First-principles data

ordered Sn0.5Ge0.5O2 [P2_1/c], P substitutional on O (next to 2 Ge and 1 Sn), doped with 6.25% phosphorus; PBE (remark: doubtful); mean distance from the doped site to its 3 nearest neighbours: 2.147 Å; change in volume per atom: 15.34 %
ordered Ta0.5Nb0.5S2 [P6_3/mmc], As substitutional on S (next to 3 Ta), doped with 12.5% arsenic; PBE+D3(BJ); mean distance from the doped site to its 3 nearest neighbours: 2.677 Å; change in volume per atom: 1.597 %